First-principles data

When monoclinic RuPSe (No. 14) (+0.75% isotropic strain within the (001) plane) is calculated with TASK, the theoretical band gap E_g is 0.4 eV. We ran GGA-PBEsol on tetragonal Mn3FeAl4 (No. 123) (-1.5% isotropic strain within the (110) plane) and found that its net magnetization is 0.8 Bohr magnetons per atom.